Simulation summary

HSE06 predicts that neutral Ag on the Ga site in Sc2AgGa (space group P4/mmm) (32-atom simulation cell) has an average DOS within approximately ±0.4 eV of the Fermi level of 0.512 states/eV per atom. HSE12s predicts that the (010) facet of NiPS (space group P2_1/c) (5.5 Å thin film) (remark: doubtful) has a calculated E_gap of 0.32 eV. PET-MAD-S 1.6 (machine-learned potential) predicts that ScBiSe (space group P4/nmm) has a V/N of 24.9 Å³/atom. r2SCAN gives the (001) facet of NbPt2Pd6 (space group C2/m) (11.8 Å thin film) an average DOS within approximately ±0.2 eV of the Fermi level of 0.888 states/eV per atom. PBEsol gives rock-salt ScS (space group Fm-3m) an average DOS within approximately ±0.4 eV of the Fermi level of 0.492 states/eV per atom. r2SCAN predicts that Ba2CP2Br2 (space group C2/m) has a shear modulus (VRH average) of 8.41 GPa, a Hill-averaged Young's modulus of 22.88 GPa, a Poisson's ratio νH in the Hill approximation of 0.360, a longitudinal sound velocity vl (polycrystalline) of 3.266 km/s, a transverse acoustic velocity vT in polycrystalline form of 1.528 km/s and a θD^el of 158.9 K. r2SCAN gives the (100) facet of KCO2H (space group Cmcm) (5.8 Å thin film) a slab thickness d between the centres of the outermost atoms of 5.083 Å and a smallest interatomic separation of 1.113 Å. HSE06 gives Al2MoW4 (space group R-3m) an average DOS within approximately ±0.4 eV of the Fermi level of 0.483 states/eV per atom and an excess enthalpy over a mechanical mixture of R-3m Al2W5 and R-3m Al2Mo5 of -31.14 meV atom⁻¹.